Simulation summary

LaBiO2Te (space group I4mm) | SCAN+rVV10 | enthalpy of formation -2.10 eV per atom